DFT results

Calculations on an antipolar o-ZrO2 (201) film (Pbca, freestanding, 8 cation layers thick) (indexed on a 10.1 × 5.3 × 5.1 Å cell, bare) with PBEsol on r2SCAN+rVV10 geometries (remark: not checked against measurements) yield a surface energy (mean of both faces) of 1.44 J/m2, an energy relative to the bulk monoclinic (P21/c) phase of 465.0 meV per cation, an energy of the crystal that it was cut from relative to the bulk monoclinic (P21/c) phase of 41.0 meV per cation and a magnitude of the difference between its faces' vacuum levels of 0.00 eV.

Calculations on a free-standing (101) film of 8 cation layers cut from polar orthorhombic (Pca21) HfO2 (polar axis c, with 1 × (OH⁻ added on the positive face and H⁺ added on the negative face) per 36 Å² cell) with r2SCAN on r2SCAN+rVV10 geometries (remark: not checked against measurements) yield a surface energy (mean of both faces, relative to the crystal and free H2O at 0 K) of 1.33 J/m2, an energy relative to the bulk monoclinic (P21/c) phase and free H2O at 0 K of 440.9 meV per cation, an energy of the crystal that it was cut from relative to the bulk monoclinic (P21/c) phase of 61.7 meV per cation and an energy change from the bare film (per pair of charges put on the faces, taking up H2O, negative if favorable) of -3.466 eV.